1. CsNdF4 (P4/mmm): r²SCAN m* of holes parallel to the (001) plane 2.6 m₀